Simulation summary

TiNiGe (P4/nmm), Nb substituting for Ti, 1 in 8 by GGA-PBEsol -> electronic DOS in a window of about ±0.4 eV centered on the Fermi energy 0.595 states/eV per atom
intermetallic TiRu₃RhAl₃ (P4mm, No. 99) by HISS -> electronic DOS in a window of about ±0.4 eV centered on the Fermi energy 0.286 states/eV per atom